Simulation summary

crystal & symmetry & case & functional & remark & top optical phonon [cm-1] \\
\hline
NaGdSe2 & R-3m, No. 166 & under biaxial strain of -0.8% in the (0001) plane & PBEsol0 & without LO-TO splitting & 194 \\
AgSnGaF6 & P312, No. 149 & under biaxial strain of -1% in the (11-20) plane & PBEsol & without LO-TO splitting & 491 \\
SnSSe & I2_12_12_1, No. 24 & - & PBEsol & without LO-TO splitting & 327 \\
MoCo2 & Immm, No. 71 & - & PET-OMat-S (machine-learned potential) & without LO-TO splitting & 215 \\